First-principles data

## LiAgSn2 [P-3m1, #164]
DFT (PBE) results
density of states within about 0.2 eV of the Fermi energy: 0.384 states/eV per atom
average Fermi velocity: 9.315 10⁵ m/s

## B2 CoFe [Pm-3m, #221], under an applied pressure of 10 GPa
DFT (PBEsol) results
density of states within about 0.2 eV of the Fermi energy: 0.753 states/eV per atom
average Fermi velocity: 3.739 10⁵ m/s
spin polarisation near the Fermi level: -57.87 %
largest local magnetic moment (spin contribution): 2.693 μ_B
lab value: CoFe (Pm-3m) at ambient pressure: ordered moment = 2.9 μB (for Fe, ordered alloy, neutron diffraction and magnetometer)

## zinc silicon nitride [P-6m2, #187]
r²SCAN+D3(BJ) results
density of states within about 0.2 eV of the Fermi energy: 0.253 states/eV per atom
average Fermi velocity: 5.238 10⁵ m/s

## LaMnGa2 [P4/mmm, #123], +1.2% (001) biaxial strain
DFT (PBE) results
density of states within about 0.2 eV of the Fermi energy: 0.692 states/eV per atom
spin polarisation near the Fermi level: -28.09 %
largest local magnetic moment (spin contribution): 3.683 μ_B

## Hf2WTi2C5 [R3m, #160]
DFT (PBE) results
density of states within about 0.2 eV of the Fermi energy: 0.225 states/eV per atom

## TaRu [P4/mmm], started as Cmmm
r2SCAN meta-GGA results
density of states within about 0.2 eV of the Fermi energy: 0.919 states/eV per atom
average Fermi velocity: 5.214 10⁵ m/s
structural energy difference relative to the P4/mmm form: 1.83 meV atom⁻¹

## NaPb [P4/mmm]
DFT (PBE) results
density of states within about 0.2 eV of the Fermi energy: 0.465 states/eV per atom
average Fermi velocity: 10.38 10⁵ m/s

## marcasite FeTe2 [Pnnm], -2% uniaxial strain along [010]
DFT (PBEsol) results
density of states within about 0.2 eV of the Fermi energy: 0.109 states/eV per atom
energy difference ΔE with respect to the unstrained lattice: 6.528 meV atom⁻¹
axial stress under uniaxial loading (tensile positive): -5.102 GPa

## γ-MoC [P-6m2]
LDA (VWN) results
density of states within about 0.2 eV of the Fermi energy: 0.209 states/eV per atom
average Fermi velocity: 5.720 10⁵ m/s

## ordered Sn0.25Ge0.75 [P3m1, #156]
rSCAN results
remark: doubtful
density of states within about 0.2 eV of the Fermi energy: 0.047 states/eV per atom

## Li2ScTa [Pmm2, #25], uniaxial [100] strain of -0.75%
vdW-DF2 results
remark: doubtful: the average over energy may be far from the value at the Fermi level itself, and can even change the other way
density of states within about 0.2 eV of the Fermi energy: 0.914 states/eV per atom

## Heusler Ni2MnGe [Fm-3m]
DFT (PBEsol) results
density of states within about 0.2 eV of the Fermi energy: 0.664 states/eV per atom
average Fermi velocity: 4.089 10⁵ m/s
spin polarisation near the Fermi level: -23.35 %
largest local magnetic moment (spin contribution): 3.361 μ_B

## Pd2CuSn [P3m1, #156]
DFT (PBE) results
density of states within about 0.2 eV of the Fermi energy: 0.472 states/eV per atom
average Fermi velocity: 5.458 10⁵ m/s

## NaSn2 [I4/mmm, #139]
PBE+D3 results
density of states within about 0.2 eV of the Fermi energy: 0.464 states/eV per atom

## La2NiSnO6 [P4/mmm, #123], under an applied pressure of 6 GPa
DFT (PBEsol) results
density of states within about 0.2 eV of the Fermi energy: 0.168 states/eV per atom
spin polarisation near the Fermi level: 10.81 %
largest local magnetic moment (spin contribution): 0.401 μ_B

## In4NAs3 [Cmmm, #65]
r2SCAN meta-GGA results
density of states within about 0.2 eV of the Fermi energy: 0.390 states/eV per atom

## HfZrTiN3 [Imm2, #44], +0.75% (001) biaxial strain
rev-vdW-DF2 results
density of states within about 0.2 eV of the Fermi energy: 0.393 states/eV per atom
energy difference ΔE with respect to the unstrained lattice: 2.019 meV atom⁻¹
mean in-plane stress σ∥ (positive = tensile): 3.819 GPa

## ScNbS4 [P2/m, #10], +1.5% (100) biaxial strain
rev-vdW-DF2 results
density of states within about 0.2 eV of the Fermi energy: 0.127 states/eV per atom
energy difference ΔE with respect to the unstrained lattice: 4.181 meV atom⁻¹
mean in-plane stress σ∥ (positive = tensile): 2.190 GPa

## B11 TiAg
r2SCAN meta-GGA results
density of states within about 0.2 eV of the Fermi energy: 0.577 states/eV per atom

## tin ditelluride [P-3m1, #164]
DFT-LDA results
density of states within about 0.2 eV of the Fermi energy: 0.520 states/eV per atom
average Fermi velocity: 9.801 10⁵ m/s

## Ti2HgN2 [P4mm, #99]
DFT (PBEsol) results
remark: doubtful: it relaxed to a cell whose proportions differ from the given one's by over 8%
density of states within about 0.2 eV of the Fermi energy: 0.418 states/eV per atom

## HfNbGeO6 [Imm2, #44]
DFT (PBEsol) results
density of states within about 0.2 eV of the Fermi energy: 0.099 states/eV per atom

## SnReS4 [P3m1, #156]
vdW-DF2 results
density of states within about 0.2 eV of the Fermi energy: 0.432 states/eV per atom
spin polarisation near the Fermi level: 69.06 %
largest local magnetic moment (spin contribution): 0.743 μ_B

## ordered W0.25Mo0.75N [P-3m1, #164], -2.25% strain along [0001], no Poisson relaxation
revPBE results
density of states within about 0.2 eV of the Fermi energy: 0.362 states/eV per atom